Calculated properties

r2SCAN gives BaAl4 [I4/mmm] (-1.5% biaxial strain in the (001) plane) a lattice strain Δd/d_0 of the (001) planes of 0.877 %. r2SCAN gives HfTi5Sn4 [P4/m] (-0.75% biaxial strain in the (001) plane) a lattice strain Δd/d_0 of the (001) planes of 0.925 %. r2SCAN gives Ge4TaZr5 [P4/m] (-1% biaxial strain parallel to (001)) a lattice strain Δd/d_0 of the (001) planes of 0.820 %. HSE06 predicts that chalcopyrite P2SiZn (-0.8% biaxial strain parallel to (001)) has a lattice strain Δd/d_0 of the (001) planes of 0.742 %. r2SCAN predicts that Ba2FeO6Ta [P4/mmm] (-0.8% biaxial strain parallel to (001)) (remark: not the ground state) has a lattice strain Δd/d_0 of the (001) planes of 0.803 %. r2SCAN predicts that CaCuRuSi2 [I-4m2] (-1% biaxial strain parallel to (001)) has a lattice strain Δd/d_0 of the (001) planes of 0.998 %. PBEsol predicts that Co3Pd5 [P4/mmm] (+3% biaxial strain parallel to (001)) has a lattice strain Δd/d_0 of the (001) planes of -3.740 %. r²SCAN+D3(BJ) gives Zr3Te2 [I4/mmm] (+1.5% biaxial strain in the (001) plane) a lattice strain Δd/d_0 of the (001) planes of -1.009 %. r2SCAN predicts that NbW8 [I4/mmm] (-1.5% biaxial strain parallel to (001)) has a lattice strain Δd/d_0 of the (001) planes of 1.177 %. PBEsol predicts that CoCu6Pt [P4/mmm] (+2.4% biaxial strain parallel to (001)) has a lattice strain Δd/d_0 of the (001) planes of -3.860 %. r2SCAN gives Cu3Zr5 [P4/mmm] (+1% biaxial strain parallel to (001)) a lattice strain Δd/d_0 of the (001) planes of -1.216 %. PBEsol predicts that CrFe2Ni5 [I4/mmm] (-1% biaxial strain parallel to (001)) (remark: doubtful) has a lattice strain Δd/d_0 of the (001) planes of 1.000 %.